Simulation summary

GGA-PBEsol run on ZrGe2SiO8 (Cmmm), +1.6% biaxial strain in the (001) plane finished: volume = 10 Å³ per atom
vdW-DF run on ordered PtGe₀.₅Si₀.₅ (Pmn2₁, no. 31) finished: density of states within about 0.2 eV of the Fermi level = 0.231 states/eV per atom
r²SCAN run on TiHfCN (R3m), +1.5% uniaxial strain along [0001] finished: volume = 11 Å³ per atom
r²SCAN run on VNbCSi (R3m, no. 160) finished: density = 5.935 g/cm³, mean distance to the nearest neighbour = 2.218 Å, lattice constant a = 3.030 Å, lattice constant c = 19.42 Å, mean distance from the V site to its 3 nearest neighbours = 2.018 Å
SevenNet-0 (machine-learned potential) run on In5AlP6 (Pm) finished: shear modulus (Hill average) = 28.66 GPa, Young's modulus (Hill average) = 74.00 GPa
GGA-PBEsol run on Co3PtNi3 (R3m), +2% uniaxial strain along [0001], other dimensions held finished: net moment = 1.0 μB per atom
RPBE run on TaNbC (P3m1), +3% biaxial strain in the (10-10) plane finished: volume = 15 Å³ per atom
GGA-PBEsol run on SnPbGe₂ (R3m, no. 160) finished: density of states within about 0.2 eV of the Fermi level = 0.133 states/eV per atom
PBE+D3(BJ) run on Mo2S3Te (Imm2), +1.6% uniaxial strain along [100], other dimensions held finished: mean distance to the nearest neighbour = 2.449 Å, shortest distance from S to its first shell of neighbours = 2.384 Å, longest distance from S to its first shell of neighbours = 2.428 Å
HSE06@PBE run on Sn3S4Se2, sheet finished: calculated band gap = 1.8 eV
GGA-PBEsol run on CuZnO₂ (P3m1, no. 156) finished: energy of formation = -0.9 eV per atom
PET-OMat-S (machine-learned potential) run on Ga3PAsSb (P3m1), on the lattice of In3PAsSb finished: elastic constant C44 = 23.22 GPa, Poisson's ratio (Hill average) = -0.008, longitudinal speed of sound in a polycrystal = 3.463 km/s, transverse speed of sound in a polycrystal = 2.458 km/s, elastic Debye temperature = 253.1 K
GGA-PBE run on MgPb (Pmma, no. 51), -1% strain applied along the [010] axis (remark: doubtful) finished: energy relative to the unstrained cell = 0.248 meV/atom
GGA-PBEsol run on GeSi₂ (P3̄m1, no. 164), (0001) biaxial strain, ε = -1.2% finished: lattice constant a = 3.854 Å, lattice constant c = 9.609 Å, density = 3.460 g/cm³, mean distance to the nearest neighbour = 2.371 Å, shortest distance from Ge to its first shell of neighbours = 2.399 Å, longest distance from Ge to its first shell of neighbours = 2.400 Å
SevenNet-0 (machine-learned potential) run on CsBr (Pm3̄m, no. 221), in the unit cell of CsCl finished: bulk modulus = 24 GPa [experiment: unstrained CsBr (B2 (CsCl-type), Pm-3m): bulk modulus 15.7 GPa]
r²SCAN run on NbWSi₄ (Amm2, no. 38), (010) biaxial strain, ε = +1.2% (remark: doubtful) finished: energy relative to the unstrained cell = 4.235 meV/atom